DFT results

Crystal; Space group; Case; Method; Remark; Surface energy [J m-2]
tetragonal CsSc4FeIrTe2(001) surface; No. 123; without spin polarization; DFT (r2SCAN); -; 0.2
cubic BaPbHf2O6(211) surface; No. 225; -; DFT (r2SCAN); -; 1.3
Cd4TeS7; R3; (11-23) surface; r²SCAN+rVV10; -; 0.6
rhombohedral KBa4Sr3Bi3Te3(01-12) surface; No. 146; -; r²SCAN+rVV10; perhaps lowered by a distortion; 0.6
orthorhombic ScAl3C3(111) surface; No. 62; -; r²SCAN+rVV10; -; 2.3
TiAuAl2; P4/mmm; (212) surface; DFT (r2SCAN); -; 1.8
monoclinic ordered Na0.5Li0.5SnN(010) surface; No. 8; -; r²SCAN+rVV10; -; 0.9
orthorhombic Pt5Ga3(010) surface; No. 65; -; DFT (r2SCAN); -; 1.4
orthorhombic Th2MoN3(011) surface; No. 71; -; DFT (r2SCAN); -; 1.9
orthorhombic ordered In0.5Al0.5As(120) surface; No. 33; -; r²SCAN+rVV10; -; 0.7
CsAuC8; Pmmm; (001) surface; r²SCAN+rVV10; -; 0.2
IrPt3Si2; I-42d; (101) surface; DFT (r2SCAN); -; 2.1
hexagonal ordered Ti3In0.5Ga0.5(30-31) surface; No. 187; -; DFT (PBEsol); -; 2.0
CoSn-type PtTl(0001) surface; -; alt. termination; r²SCAN+rVV10; -; 0.9
trigonal Cs2Cu3Au3S4(11-21) surface; No. 164; -; r²SCAN+rVV10; may be polar; 0.6
Sr2NiO3; P42/mmc; (001) surface, no spin; DFT (r2SCAN); -; 0.7